r2SCAN meta-GGA gives tetragonal La5Sn2Bi (I4/mcm) an elastic constant (C11) of 84.1 GPa, an elastic constant (C12) of 22.7 GPa, an elastic constant (C13) of 30.2 GPa, an elastic constant (C33) of 58.0 GPa, an elastic constant (C44) of 27.5 GPa and an elastic constant (C66) of 25.4 GPa. r2SCAN+rVV10 predicts that orthorhombic CaInBr3 (Cmcm) has an elastic constant (C44) of 7.6 GPa, an elastic constant (C55) of 9.8 GPa and an elastic constant (C66) of 16.2 GPa. r2SCAN meta-GGA gives cubic Y4RhIn12 (Im-3m) an elastic constant (C11) of 121 GPa, an elastic constant (C12) of 44.3 GPa and an elastic constant (C44) of 37.0 GPa. r2SCAN meta-GGA predicts that CaMg2TeO6 (R3) has an elastic constant (C11) of 246 GPa, an elastic constant (C12) of 101 GPa, an elastic constant (C13) of 74.8 GPa, an elastic constant (C33) of 223 GPa, an elastic constant (C44) of 70.1 GPa and an elastic constant (C14) of 6.0 GPa. r2SCAN meta-GGA predicts that orthorhombic Mg8AgAu2 (Immm) has an elastic constant (C44) of 47.5 GPa, an elastic constant (C55) of 34.7 GPa and an elastic constant (C66) of 45.1 GPa. r2SCAN meta-GGA gives K5U2O4F9 (C2/c) an elastic constant (C46) of 1.0 GPa. r2SCAN meta-GGA gives hexagonal Y10RhCd3 (P63/mmc) an elastic constant (C11) of 80.2 GPa, an elastic constant (C12) of 41.6 GPa, an elastic constant (C13) of 34.6 GPa, an elastic constant (C33) of 100 GPa and an elastic constant (C44) of 30.8 GPa. r2SCAN meta-GGA gives tetragonal NdCu2Si2 (I4/mmm) an elastic constant (C11) of 222 GPa, an elastic constant (C12) of 53.3 GPa, an elastic constant (C13) of 80.3 GPa, an elastic constant (C33) of 205 GPa, an elastic constant (C44) of 95.7 GPa and an elastic constant (C66) of 69.8 GPa. r2SCAN+rVV10 gives triclinic C9H10Br2N2O3 (P-1) an elastic constant (C11) of 20.2 GPa, an elastic constant (C12) of 8.6 GPa, an elastic constant (C13) of 9.9 GPa, an elastic constant (C22) of 30.9 GPa, an elastic constant (C23) of 9.0 GPa and an elastic constant (C33) of 14.2 GPa. r2SCAN+rVV10 predicts that triclinic C8H10F3N3O3 (P-1) has an elastic constant (C44) of 8.1 GPa, an elastic constant (C55) of 4.9 GPa, an elastic constant (C66) of 9.5 GPa, an elastic constant (C14) of 0.1 GPa, an elastic constant (C15) of -1.8 GPa and an elastic constant (C16) of 4.4 GPa. r2SCAN meta-GGA predicts that La2Ru2Zn15 (R-3m) has an elastic constant (C11) of 179 GPa, an elastic constant (C12) of 58.2 GPa, an elastic constant (C13) of 66.2 GPa, an elastic constant (C33) of 145 GPa, an elastic constant (C44) of 48.4 GPa and an elastic constant (C14) of -2.7 GPa. r2SCAN+U gives orthorhombic Ca2Fe2O7 (Imma) an elastic constant (C44) of 88.7 GPa, an elastic constant (C55) of 77.3 GPa and an elastic constant (C66) of 108 GPa. r2SCAN+U gives orthorhombic VWO4 (Cmmm) an elastic constant (C11) of 515 GPa, an elastic constant (C12) of 37.2 GPa, an elastic constant (C13) of 154 GPa, an elastic constant (C22) of 441 GPa, an elastic constant (C23) of 192 GPa and an elastic constant (C33) of 465 GPa. r2SCAN meta-GGA gives tetragonal PtBe12 (I4/mmm) an elastic constant (C11) of 335 GPa, an elastic constant (C12) of 59.0 GPa, an elastic constant (C13) of 29.8 GPa, an elastic constant (C33) of 334 GPa, an elastic constant (C44) of 41.8 GPa and an elastic constant (C66) of 129 GPa. r2SCAN meta-GGA gives monoclinic Ni3Rh4 (Cm) an elastic constant (C46) of -3.7 GPa. r2SCAN+rVV10 gives monoclinic Ca4Se3S (P2/c) an elastic constant (C46) of 10.6 GPa.